Simulation summary

Task: estimate the transition-state theory on optB88-vdW//r²SCAN+rVV10 (no better than guessing on published processes) result for the initial uptake of dichlorobis(cyclopentadienyl)hafnium with no inhibitor on pristine TiN(100) against an amorphous SiO2 surface carrying 4.1 OH groups per nm² (precursor pressure of 10 Pa) (remark: r2SCAN+rVV10 missed its lab check on sticking probabilities; first steps on ideal surfaces, not a film's selectivity; one patch of a glass that a learned potential made; the limits are for a further step that takes 1 s or no time; the reference surface relaxed to a lower form; the slab has a lower form; this approach missed its lab check on selectivity; uptake on SiO2 may be too low; uptake on TiN(100) may be too low).
Answer: lower bound of log10 of the TiN(100)-to-SiO2 uptake-rate ratio at 150 °C -3.2, lower bound of log10 of the TiN(100)-to-SiO2 uptake-rate ratio at 250 °C -1.3, lower bound of log10 of the TiN(100)-to-SiO2 uptake-rate ratio at 350 °C -0.7, upper estimate of the log10 relative uptake rate, TiN (100) versus SiO2, at 150 °C 1.1, upper estimate of the log10 relative uptake rate, TiN (100) versus SiO2, at 250 °C 2.2 and upper estimate of the log10 relative uptake rate, TiN (100) versus SiO2, at 350 °C 2.8